First-principles data

At the DFT-PBE level, Al1 Ga2 N6 Sc3 [P3m1] (-1.5% biaxial strain in the (0001) plane) shows a volume of 12.8 Å³/atom. At the PBE0 level, Al1 N4 Sc3 [Cmmm] shows a theoretical band gap of 1.94 eV. At the DFT-PBE level, Ba3 Ga1 O7 P1 [P6$_{3}$mc] (remark: doubtful) shows a hole mass (harmonic mean over directions) of 5.994 m_e. At the DFT-PBE level, Hg1 Pb1 Se1 Te1 [P4/mmm] (at 6 GPa) shows a theoretical band gap of 0.00 eV. According to DFT-PBE, ZrTi3Si4 [Cmc21] (+3% biaxial strain in the (100) plane) has a density of states within about 0.4 eV of the Fermi level of 0.452 states/eV per atom, an energy relative to the unstrained cell of 21.33 meV/atom and a mean in-plane stress, positive in tension of 6.902 GPa. At the MACE-MPA-0 (machine-learned potential) level, Ge1 O4 Si1 [P6$_{3}$] (-1% biaxial strain in the (0001) plane) shows an energy relative to the unstrained cell of 0.796 meV/atom and a mean in-plane stress, positive in tension of -0.759 GPa. At the rigid-ion Morse (force field) level, Ca1 O4 Zn3 [Pm] shows a volume of 13.1 Å³/atom. At the RPBE level, Mg1 O2 Zn1 [P3m1] (+1.6% biaxial strain in the (0001) plane) shows a volume of 12.9 Å³/atom. At the MACE-MPA-0 (machine-learned potential) level, Ag4 Ni1 Pd1 Sn2 [P$\bar{4}$m2] (+1.5% shear strain between [001] and [110]) (remark: doubtful: it relaxed to a cell whose proportions differ from the given one's by over 8%) shows an energy relative to the unstrained cell of 0.351 meV/atom and a shear stress of 0.417 GPa. According to SevenNet-l3i5 (machine-learned potential), Cd1 S2 Zn1 [P$\bar{4}$m2] (+1% biaxial strain in the (110) plane, other dimensions held) has an energy relative to the unstrained cell of 1.871 meV/atom and a mean in-plane stress, positive in tension of 1.271 GPa. At the DFT-PBE level, Al1 Co6 Mo1 [P$\bar{6}$m2] (-0.8% biaxial strain in the (11-20) plane) shows a volume of 11.4 Å³/atom. According to PBE+D3(BJ), Hg1 Te3 Zn2 [P3m1] (remark: doubtful: it includes the strain energy of another functional's geometry) has a formation energy of -0.27 eV/atom. According to DFT-PBE, Mo1 N8 Nb7 [Pmm2] (+1.6% biaxial strain in the (010) plane, other dimensions held) has a density of states within about 0.4 eV of the Fermi level of 0.257 states/eV per atom, an energy relative to the unstrained cell of 12.44 meV/atom and a mean in-plane stress, positive in tension of 11.60 GPa. According to PBE+U, F5 Mn1 V1 [C2/c] has a largest spin moment on one atom of 4.690 μB. At the DFT (LDA) level, TaWS4 [P-6m2] shows an elastic constant C33 of 79.79 GPa and an elastic constant C44 of 19.26 GPa. According to DFT-r2SCAN, Al2 Ga1 In2 Sb5 [Cm] has a theoretical smallest direct gap of 0.755 eV.